Calculated properties

| formula | system | theory | remark | result |
|---|---|---|---|---|
| interstitial C in the subsurface of Si-terminated NiSi2(111) | 2.0 C atoms/nm², lowest-energy site within 2.58 Å below the surface | BEEF-vdW on rescaled rev-vdW-DF2 geometries | the same calculation in rev-vdW-DF2 missed its lab check on pure metals | absorption energy (μ_C = E(CH4) − 2 E(H2), gas-phase references, exothermic negative) 3.85 eV; relative energy (on-surface carbon taken as zero) 0.52 eV |
| subsurface interstitial N under the Si-terminated hexagonal MoSi2(10-11) surface | 1.4 N atoms/nm², lowest-energy site 2.15–4.3 Å below the surface | rev-vdW-DF2 | this method missed its lab check on pure metals | energy of absorption per N atom from NH3 gas with release of 3/2 H2 gas (negative if exothermic) 2.67 eV; relative energy (on-surface nitrogen taken as zero) 2.34 eV |
| interstitial nitrogen impurity just beneath the (10-10) face of ruthenium | 1.4 N atoms/nm², lowest-energy site 2.15–4.3 Å below the surface | RPBE on rescaled rev-vdW-DF2 geometries | the same calculation in rev-vdW-DF2 missed its lab check on pure metals | energy of absorption per N atom from NH3 gas with release of 3/2 H2 gas (negative if exothermic) 3.09 eV; relative energy (on-surface nitrogen taken as zero) 2.63 eV |